Calculated properties

r²SCAN predicts that the (110) surface of SrAg2S2 (space group I41/amd) has a surface formation energy of 0.57 J/m^2. r²SCAN predicts that NaLi₄Sc₆Cr₃O₃₆C₁₀ (space group No. 2) has a bulk modulus B_0 of 70 GPa. r²SCAN predicts that a (110) slab of BeNb₄Si (space group No. 124) has a surface formation energy of 2.83 J/m^2. r²SCAN gives Co₂VLi (space group No. 225) an E_form of 0.08 eV/atom. r²SCAN gives KWO3 (space group Pm-3m) a bulk modulus B_0 of 226 GPa. r²SCAN gives TmFe4Al8 (space group I4/mmm) (remark: 4f moments left out) a net spin moment of 0.52 Bohr magnetons per atom. r2SCAN+U gives CoI₄O₁₂ (space group No. 4) a shear modulus μ of 16 GPa and an E-modulus of 40 GPa. r2SCAN+U predicts that CaLaMgNbO6 (space group P21) has an E_form of -3.42 eV/atom. r²SCAN gives the (0001) surface of BaIn2Ge6As2 (space group R-3m) a workfunction of 1.56 eV. r2SCAN+rVV10 gives HgCs₄P₂ (space group No. 166) a shear modulus μ of 6 GPa and an E-modulus of 17 GPa. r²SCAN gives ordered Cs₂Te₀.₂₅Se₀.₇₅ (space group No. 6) a volume of 46.9 Å³ per atom. r²SCAN gives Sc2SnB2 (space group P-6m2) (no spin) a volume of 15.0 Å³ per atom.